Relaxed structures from a DFT study of these cases:
- an In dangling bond (backed by two P and one O) with added Cl near the interface of Al2O3 on In-terminated InP(001)
- an In dangling bond (backed by two P and one O) near the interface of Al2O3 on In-terminated InP(001)

They can include metastable forms and reference structures, such as a clean host or a free molecule. Learned potentials proposed many of the starting structures, and made any amorphous part.

A periodic cell (Al58ClHIn56O98P48), relaxed in HSE06:
262
Lattice="11.8136 0 0 0 11.8136 0 0.3338 0.4991 31.6408" pbc="T T T"
In 0.529 0.151 0.037
O 7.857 10.852 0.099
In 8.994 3.05 0.168
In 11.433 6.382 0.2
In 6.02 0.101 0.38
In 2.584 3.492 0.591
In 8.894 9.263 0.914
In 2.942 9.11 0.987
P 4.504 4.852 1.625
P 7.449 1.753 1.73
P 10.281 4.671 1.71
P 7.309 7.484 1.78
P 1.435 1.681 1.909
P 1.347 7.452 1.855
P 10.641 10.792 1.863
P 4.564 10.646 2.034
In 5.91 3.265 3.129
In 8.98 0.317 3.228
In 11.751 3.219 3.264
In 8.839 6.105 3.276
In 3.029 6.151 3.292
In 11.846 9.137 3.332
In 2.991 0.321 3.394
In 5.965 9.008 3.37
P 4.534 1.798 4.743
P 1.523 4.644 4.712
P 7.364 4.651 4.747
P 10.353 7.6 4.73
P 7.498 10.579 4.695
P 10.341 1.776 4.81
P 4.427 7.623 4.825
P 1.544 10.578 4.81
In 5.993 0.241 6.173
In 11.848 0.264 6.225
In 3.001 3.204 6.224
In 5.941 6.137 6.248
In 11.868 6.146 6.192
In 8.917 9.103 6.216
In 8.852 3.224 6.258
In 2.992 9.127 6.3
P 1.528 1.728 7.698
P 7.416 1.709 7.718
P 4.461 4.672 7.716
P 10.38 4.69 7.691
P 1.504 7.619 7.711
P 7.425 7.64 7.692
P 4.508 10.613 7.701
P 10.381 10.583 7.695
In 8.912 0.24 9.178
In 3.005 0.255 9.174
In 5.943 3.198 9.181
In 11.853 3.203 9.164
In 2.992 6.151 9.178
In 8.914 6.173 9.164
In 5.956 9.113 9.176
In 11.843 9.106 9.174
P 10.395 1.715 10.649
P 1.499 4.695 10.645
P 7.438 4.692 10.631
P 4.488 7.611 10.643
P 1.505 10.593 10.636
P 4.468 1.733 10.656
P 10.388 7.625 10.662
P 7.437 10.576 10.653
In 5.98 0.274 12.108
In 2.978 3.22 12.1
In 8.927 3.224 12.094
In 5.981 6.157 12.14
In 2.963 9.073 12.066
In 8.902 9.09 12.125
In 11.854 0.238 12.155
In 11.855 6.153 12.158
P 4.46 10.554 13.473
P 1.496 1.785 13.591
P 7.457 1.776 13.566
P 4.477 4.665 13.578
P 10.392 4.656 13.629
P 1.515 7.649 13.625
P 7.487 7.595 13.642
P 10.347 10.563 13.614
In 3.03 0.254 14.91
In 2.999 6.125 15.043
In 5.98 9.177 14.962
In 8.907 0.3 15.06
In 5.937 3.187 15.066
In 11.766 9.046 15.114
In 11.836 3.205 15.167
In 8.95 6.087 15.167
P 4.635 1.481 16.444
P 4.603 7.592 16.43
P 1.411 10.748 16.371
P 7.277 10.768 16.459
P 10.394 1.659 16.638
P 7.422 4.585 16.626
P 1.562 4.703 16.585
P 10.491 7.461 16.724
In 2.958 9.114 17.44
In 8.804 9.112 17.53
In 3.033 2.932 17.65
In 6.309 6.434 17.958
In 0.304 0.445 18.163
In 8.819 2.98 18.152
O 1.483 7.949 18.356
In 6.037 0.341 18.451
In 0.48 6.161 18.46
O 7.282 8.107 18.585
O 1.49 2.029 18.767
O 7.76 1.393 19.133
O 4.41 3.306 19.149
H 9.582 4.047 19.274
O 2.684 10.124 19.301
O 8.617 10.218 19.346
O 4.307 0.665 19.743
O 3.335 5.969 19.67
Al 1.308 8.993 19.745
O 5.629 10.245 19.806
O 0.662 4.58 19.898
Al 7.127 9.284 19.913
Al 4.557 4.806 19.998
O 6.029 5.814 19.95
O 11.42 9.336 20.004
O 11.506 11.781 20.074
Al 1.09 2.905 20.232
Al 10.085 10.637 20.322
Al 3.967 10.831 20.32
O 11.692 6.923 20.61
Al 4.352 2.216 20.735
Al 7.937 1.401 20.946
O 11.38 2.45 21
O 6.223 2.161 21.11
Al 3.041 6.783 21.145
O 2.237 8.309 21.097
O 2.563 2.913 21.22
O 9.499 0.427 21.327
Al 0.396 5.475 21.386
O 7.125 8.21 21.37
Al 6.16 6.694 21.526
Al 10.941 8.317 21.492
O 4.718 3.991 21.577
O 9.537 9.512 21.589
O 8.504 3.039 21.682
Al 11.34 0.779 21.79
O 3.152 10.63 21.98
Al 10.225 3.234 22.128
Al 6.662 3.65 22.111
O 2.059 5.624 22.125
O 4.5 6.887 22.128
O 7.275 11.94 22.123
O 4.247 1.148 22.325
O 10.88 4.866 22.395
O 1.206 0.884 22.538
O 6.882 5.415 22.533
Al 3.018 4.055 22.583
O 9.834 7.362 22.628
Al 2.126 9.238 22.623
Al 8.439 8.54 22.666
O 0.309 9.026 22.677
Al 5.923 1.052 22.793
Al 8.917 11.498 23.001
Al 2.824 12.121 22.981
O 10.813 11.434 23.192
O 10.932 2.276 23.442
O 6.466 2.651 23.555
Al 10.202 5.998 23.649
O 1.567 3.7 23.76
O 2.849 8.08 23.779
O 8.503 9.954 23.84
O 4.098 4.737 23.851
Al 0.993 2.012 23.95
Al 3.772 6.542 23.964
O 7.569 7.676 24.008
Al 11.732 10.192 23.972
O 8.78 1.087 24.153
Al 7.191 5.985 24.231
O 1.745 10.3 24.23
O 8.883 5.166 24.44
O 2.744 1.206 24.53
O 6.108 0.409 24.553
O 11.67 6.326 24.605
Al 7.276 1.715 24.788
Al 1.142 5.075 24.872
O 5.263 6.809 24.865
Al 10.234 1.631 25.103
Al 2.359 8.944 25.245
Al 8.136 8.931 25.275
O 12.018 1.411 25.408
Al 4.979 4.573 25.374
O 6.728 4.745 25.408
O 2.574 5.927 25.387
O 10.955 9.541 25.409
O 6.324 9.536 25.567
O 9.405 7.562 25.75
Al 8.46 4.117 25.904
Al 11.321 7.74 25.876
O 10.163 3.312 25.987
Al 6.043 11.218 26.017
Al 3.657 1.383 26.052
O 4.545 2.972 26.087
Al 5.369 8.141 26.052
O 7.777 2.482 26.232
O 1.204 8.29 26.378
O 3.689 8.722 26.357
O 9.696 0.456 26.491
O 1.008 4.261 26.456
O 4.528 11.777 26.691
O 8.555 9.704 26.877
Al 10.23 10.507 26.876
Al 0.714 0.961 26.99
O 4.461 5.31 27.012
Al 11.381 3.583 27.249
Al 2.584 5.064 27.155
O 11.056 6.529 27.217
Al 9.29 6.634 27.242
O 6.525 7.435 27.245
O 12.029 11.16 27.231
O 2.353 1.419 27.293
O 8.61 5.038 27.444
O 6.907 12.056 27.362
Al 8.385 1.271 27.582
Al 2.562 8.062 27.741
Al 4.786 3.616 27.854
O 11.521 1.988 28.049
O 1.89 6.406 28.116
Al 7.619 8.858 28.233
Al 5.52 6.302 28.261
O 3.06 3.769 28.38
O 10.778 9.429 28.42
O 4.853 2.012 28.495
O 4.119 7.52 28.534
Al 5.365 12.111 28.488
O 6.129 4.6 28.627
Al 12.051 6.131 28.58
O 6.04 9.664 28.595
O 8.544 2.665 28.746
O 8.805 7.475 28.656
O 11.675 4.419 28.831
O 1.965 9.506 28.85
Al 0.382 10.363 28.765
Al 3.059 1.884 28.915
Al 7.853 4.235 28.911
O 9.192 12.123 29.035
O 3.668 11.908 29.292
Al 10.636 1.227 29.413
Al 5.138 8.536 29.552
Al 9.966 8.414 29.667
O 8.432 9.544 29.74
O 11.431 7.107 29.832
O 6.078 7.071 29.93
O 11.78 11.715 29.889
Al 3.002 10.484 29.951
Al 8.019 11.21 29.989
O 6.425 11.997 29.976
O 1.77 2.145 30.166
Al 0.592 3.479 30.176
O 8.1 4.815 30.627
O 10.913 2.485 30.726
O 4.14 9.349 30.704
O 1.258 4.735 31.22
Cl 4.816 2.63 31.301
O 10.328 8.483 31.422
O 2.115 10.851 31.418
In 6.791 6.218 31.632
